Calculated properties

## Ti₂NbC₂N (space group I4mm, No. 107), (100) facet, 9.2 Å thick layer
r2SCAN results
N(E) within ~0.2 eV of E_F: 0.367 states/eV per atom

## Ru₂CuAl₃ (space group Cmmm, No. 65), (010) facet, 12.5 Å thick layer
PBEsol results
N(E) within ~0.2 eV of E_F: 0.357 states/eV per atom

## Hf₂AlN (space group R3̄m, No. 166), (112̄0) facet, 7.9 Å thick layer
r2SCAN results
N(E) within ~0.2 eV of E_F: 0.477 states/eV per atom

## Hf2NiCu3Al2 (space group P3m1), (11-20) surface, 6.2 Å film
HSE06 results
N(E) within ~0.2 eV of E_F: 0.499 states/eV per atom

## MgHf5Ir6 (space group Immm), (001) surface, 6.5 Å film
PBEsol results
remark: doubtful
N(E) within ~0.2 eV of E_F: 0.697 states/eV per atom

## MgZrAg, thin (110)-oriented layer, thickness t ≈ 12 Å (ordered-cell indices), Zn substitution at the outermost Ag sites
PBEsol results
N(E) within ~0.2 eV of E_F: 0.749 states/eV per atom

## Fe₅Ni₆Ge, thin (001)-oriented layer, thickness t ≈ 10 Å (ordered-cell indices), Mn substitution at the outermost Fe sites
HSE06 results
N(E) within ~0.2 eV of E_F: 0.283 states/eV per atom
spin polarization near E_F: -13.84 %
maximum local spin moment: 4.287 μ_B

## HfGe2 (space group P6222)
LDA results
N(E) within ~0.2 eV of E_F: 0.377 states/eV per atom

## TiTa4Nb5 (space group P4/mmm)
rev-vdW-DF2 results
N(E) within ~0.2 eV of E_F: 1.649 states/eV per atom

## YB₂C (space group Pbam, No. 55), (010) facet, 10.2 Å thick layer
MS-PBEl results
N(E) within ~0.2 eV of E_F: 0.250 states/eV per atom

## RuAgCu₂ (space group P3m1, No. 156), (112̄0) facet, 8.0 Å thick layer
r2SCAN results
N(E) within ~0.2 eV of E_F: 0.580 states/eV per atom
spin polarization near E_F: -2.63 %

## NiCu₆ (space group C2/m, No. 12)
PBEsol results
N(E) within ~0.2 eV of E_F: 0.429 states/eV per atom

## Y₃Pd₂Zn (space group P3̄m1, No. 164), (101̄0) facet, 8.5 Å thick layer
AM05 results
N(E) within ~0.2 eV of E_F: 0.686 states/eV per atom

## HfPdCuIn (space group F4̄3m, No. 216), (110) facet, 13.6 Å thick layer
TM results
N(E) within ~0.2 eV of E_F: 0.563 states/eV per atom

## Sr₂PdGe₂ (space group C2/m, No. 12), (010) facet, 6.6 Å thick layer
PBEsol results
N(E) within ~0.2 eV of E_F: 0.622 states/eV per atom

## Pt₂Ni₃ (space group I4/mmm, No. 139), (110) facet, 7.6 Å thick layer
HSE06 results
remark: doubtful: the cells may be in different spin or electronic states, so their differences needn't come from the stated change
N(E) within ~0.2 eV of E_F: 0.308 states/eV per atom
spin polarization near E_F: -8.53 %
maximum local spin moment: 1.339 μ_B